First-principles data

Ru(0001), with a full layer of H in fcc hollows, surface Ru atom (bonded to 2 H and 9 Ru, and to 2 C of the adsorbate; 0.3 Å above the adsorbate-free surface's top heavy atom) beside intact adsorbed 3-hexyne, coverage 0.99 per nm²; PBEsol ΔSCF on r2SCAN+rVV10 geometries (remark: its lab check passed, but had no case like this; at best metastable, as a reacted form is lower; a bond of the surface opens); Ru 3d5/2 core-level binding energy relative to EF (calibrated against one experimental peak): 279.96 eV; Ru 3d5/2 chemical shift referenced to the substrate's own Ru 3d5/2 line: -0.04 eV